Calculated properties

[harmonic transition-state theory on r2SCAN+rVV10//rev-vdW-DF2] RhO(CH₂CHCH₂)(ads) → Rh(CH₂CHCH₂)(ads) + O(ads) on the Rh(211) surface (remark: the same calculation in rev-vdW-DF2 missed its lab check on barriers; the slab's lower magnetic state isn't used): log₁₀ of the forward rate constant k_f (s⁻¹) at 200 °C = 7.0, log₁₀ of the forward rate constant k_f (s⁻¹) at 300 °C = 8.1, log₁₀ of the forward rate constant k_f (s⁻¹) at 400 °C = 8.9, log10 of the site-normalized backward rate constant in s⁻¹ at unit coverages, 300 °C = 7.2
[harmonic transition-state theory on r2SCAN+rVV10//rev-vdW-DF2] Ru(C₂H₄)* → Ru* + C₂H₄* on the Ru(101̄5) surface (remark: the same calculation in rev-vdW-DF2 missed its lab check on barriers; no saddle was found on the path): log₁₀ of the forward rate constant k_f (s⁻¹) at 200 °C = 10.2, log₁₀ of the forward rate constant k_f (s⁻¹) at 300 °C = 10.8, log₁₀ of the forward rate constant k_f (s⁻¹) at 400 °C = 11.2, log10 of the site-normalized backward rate constant in s⁻¹ at unit coverages, 300 °C = 10.8
[harmonic transition-state theory on RPBE//rev-vdW-DF2] conversion of the ring species cyclo[C(O)CH₂CHCHCHCH₂CH₂CH]* to cyclo[C(O)CH₂CHCHCHCHCH₂CH]* with release of H* onto Cu(111): log₁₀ of the forward rate constant k_f (s⁻¹) at 200 °C = 5.5, log₁₀ of the forward rate constant k_f (s⁻¹) at 300 °C = 6.9, log₁₀ of the forward rate constant k_f (s⁻¹) at 400 °C = 7.9, log10 of the site-normalized backward rate constant in s⁻¹ at unit coverages, 300 °C = 8.6
[harmonic transition-state theory on RPBE//rev-vdW-DF2] *CH₂CHC + *O → *CHCHC + *OH on Ir(211): common logarithm of the rate constant of the forward reaction in s⁻¹ per site, at 200 °C and unit coverages = -2.6, common logarithm of the rate constant of the forward reaction in s⁻¹ per site, at 300 °C and unit coverages = 0.2, common logarithm of the rate constant of the forward reaction in s⁻¹ per site, at 400 °C and unit coverages = 2.2, log10 of the site-normalized backward rate constant in s⁻¹ at unit coverages, 300 °C = -2.5
[harmonic transition-state theory on rev-vdW-DF2] Al(CH₃CH(CH₂)CH₃)F* → AlF* + CH₃CH(CH₂)CH₃* on the Al-terminated γ-TiAl(110) surface (remark: this method missed its lab check on barriers): log₁₀ of the forward rate constant k_f (s⁻¹) at 200 °C = 7.1, log₁₀ of the forward rate constant k_f (s⁻¹) at 300 °C = 8.1, log₁₀ of the forward rate constant k_f (s⁻¹) at 400 °C = 8.7, log10 of the site-normalized backward rate constant in s⁻¹ at unit coverages, 300 °C = 12.2
[harmonic transition-state theory on RPBE//rev-vdW-DF2] Al–Cl bond scission on Al-terminated θ-CuAl₂(001) (Al(CH₃CH(CH₂)CH₃)3Cl* → Al(CH₃CH(CH₂)CH₃)3* + Cl*) (remark: no saddle was found on the path): log₁₀ of the forward rate constant k_f (s⁻¹) at 200 °C = 8.4, log₁₀ of the forward rate constant k_f (s⁻¹) at 300 °C = 9.5, log₁₀ of the forward rate constant k_f (s⁻¹) at 400 °C = 10.3, log10 of the site-normalized backward rate constant in s⁻¹ at unit coverages, 300 °C = 10.0
[harmonic transition-state theory on rev-vdW-DF2] Ta(HCl)NCl₃(ads) → TaNCl₃(ads) + HCl(ads) on ε-TaN(101̄1) (N termination) (remark: this method missed its lab check on barriers; the barrier may be far too high, as the path may not begin at the reactant's lowest pose; no saddle, as the path falls straight to the products; a reactant or product has no intact minimum; further bonds break past the saddle): log₁₀ of the forward rate constant k_f (s⁻¹) at 200 °C = 6.4, log₁₀ of the forward rate constant k_f (s⁻¹) at 300 °C = 7.6, log₁₀ of the forward rate constant k_f (s⁻¹) at 400 °C = 8.4
[harmonic transition-state theory on RPBE//rev-vdW-DF2] SiH(CH₃)₂(ads) → Si(CH₃)₂(ads) + H(ads) on the Mo(110) surface: log₁₀ of the forward rate constant k_f (s⁻¹) at 200 °C = 12.3, log₁₀ of the forward rate constant k_f (s⁻¹) at 300 °C = 12.6, log₁₀ of the forward rate constant k_f (s⁻¹) at 400 °C = 12.7, log10 of the site-normalized backward rate constant in s⁻¹ at unit coverages, 300 °C = 10.8
[harmonic transition-state theory on RPBE//rev-vdW-DF2] fluorine transfer from adsorbed MoF₄ to the Si-terminated (101̄1) surface of hexagonal MoSi₂ to form adsorbed MoF₃ (remark: the surface itself rearranges): log₁₀ of the forward rate constant k_f (s⁻¹) at 200 °C = 13.0, log₁₀ of the forward rate constant k_f (s⁻¹) at 300 °C = 13.1, log₁₀ of the forward rate constant k_f (s⁻¹) at 400 °C = 13.1
[harmonic transition-state theory on rev-vdW-DF2] decomposition of chemisorbed or physisorbed CCN to surface-bound C2 and N on Al/Sc-terminated Al₃Sc(111) (remark: this method missed its lab check on barriers; the surface itself rearranges): log₁₀ of the forward rate constant k_f (s⁻¹) at 200 °C = 3.6, log₁₀ of the forward rate constant k_f (s⁻¹) at 300 °C = 5.2, log₁₀ of the forward rate constant k_f (s⁻¹) at 400 °C = 6.4, log10 of the site-normalized backward rate constant in s⁻¹ at unit coverages, 300 °C = 1.4
[harmonic transition-state theory on optB88-vdW//rev-vdW-DF2] SiBr₂N(CH₃)₂* → N(CH₃)₂* + SiBr₂* on Si-terminated TaSi₂(101̄2) (remark: the same calculation in rev-vdW-DF2 missed its lab check on barriers): log₁₀ of the forward rate constant k_f (s⁻¹) at 200 °C = 5.4, log₁₀ of the forward rate constant k_f (s⁻¹) at 300 °C = 6.8, log₁₀ of the forward rate constant k_f (s⁻¹) at 400 °C = 7.8, log10 of the site-normalized backward rate constant in s⁻¹ at unit coverages, 300 °C = 8.2
[harmonic transition-state theory on RPBE//rev-vdW-DF2] the reaction SiH2F2* → SiHF2* + H* on Si-terminated MnP-type RhSi(011) (axes b < a < c) (remark: the barrier may be too low, as DFT didn't follow the whole path): log₁₀ of the forward rate constant k_f (s⁻¹) at 200 °C = 12.8, log₁₀ of the forward rate constant k_f (s⁻¹) at 300 °C = 12.8, log₁₀ of the forward rate constant k_f (s⁻¹) at 400 °C = 12.9, log10 of the site-normalized backward rate constant in s⁻¹ at unit coverages, 300 °C = 5.6, reactive sticking coefficient at 300 °C (log10) = -4.1
[harmonic transition-state theory on r2SCAN+rVV10//rev-vdW-DF2] loss of one N(CH₃)₂ ligand from Al(N(CH₃)₂)2F* to form Al(N(CH₃)₂)F* and N(CH₃)₂* on aluminum-terminated RuAl(100) (remark: the same calculation in rev-vdW-DF2 missed its lab check on barriers): log₁₀ of the forward rate constant k_f (s⁻¹) at 200 °C = -2.3, log₁₀ of the forward rate constant k_f (s⁻¹) at 300 °C = 0.5, log₁₀ of the forward rate constant k_f (s⁻¹) at 400 °C = 2.5, log10 of the site-normalized backward rate constant in s⁻¹ at unit coverages, 300 °C = 12.2, reactive sticking coefficient at 300 °C (log10) = 0.0
[harmonic transition-state theory on RPBE//rev-vdW-DF2] reaction SiI₃CH₂CHCH₂* → CH₂CHCH₂* + SiI₃* on Ni-terminated δ-Ni₂Si(100) (axes b < a < c) (remark: only an estimate, as no saddle converged): log₁₀ of the forward rate constant k_f (s⁻¹) at 200 °C = 7.5, log₁₀ of the forward rate constant k_f (s⁻¹) at 300 °C = 8.5, log₁₀ of the forward rate constant k_f (s⁻¹) at 400 °C = 9.3, log10 of the site-normalized backward rate constant in s⁻¹ at unit coverages, 300 °C = -2.5, reactive sticking coefficient at 300 °C (log10) = -5.1
[harmonic transition-state theory on RPBE//rev-vdW-DF2] AlHI(ads) → AlI(ads) + H(ads) on Al-terminated Al₃Ti(110): log₁₀ of the forward rate constant k_f (s⁻¹) at 200 °C = 10.0, log₁₀ of the forward rate constant k_f (s⁻¹) at 300 °C = 10.6, log₁₀ of the forward rate constant k_f (s⁻¹) at 400 °C = 11.0, log10 of the site-normalized backward rate constant in s⁻¹ at unit coverages, 300 °C = 11.3
[harmonic transition-state theory on optB88-vdW//rev-vdW-DF2] reaction Co(tmeda)Cl2* + SiH3* → Co(tmeda)Cl* + SiH3Cl* on Co/Si-terminated CoSi(100), tmeda: tetramethylethylenediamine (remark: the same calculation in rev-vdW-DF2 missed its lab check on barriers; the barrier may be far too high, as the path may not begin at the reactant's lowest pose): common logarithm of the rate constant of the forward reaction in s⁻¹ per site, at 200 °C and unit coverages = 7.7, common logarithm of the rate constant of the forward reaction in s⁻¹ per site, at 300 °C and unit coverages = 8.7, common logarithm of the rate constant of the forward reaction in s⁻¹ per site, at 400 °C and unit coverages = 9.4, log10 of the site-normalized backward rate constant in s⁻¹ at unit coverages, 300 °C = 10.4